Calculated properties

compound	space group	functional	smallest direct gap from eigenvalue self-consistent GW0 [eV]
rhombohedral NaO2Y	R-3m, No. 166	evGW0 from r2SCAN	7.17
rhombohedral LiO3Sb	R-3, No. 148	evGW0 from PBE	6.02
tetragonal LiO2Sc	I41/amd, No. 141	evGW0 from r2SCAN	7.25
NaLiSc2O4	R-3m	evGW0 from r2SCAN	8.02
orthorhombic Cl4MgNa2	Pbam, No. 55	evGW0 from r2SCAN	8.65
trigonal Na2O2Sr	P-3m1, No. 164	evGW0 from r2SCAN	5.48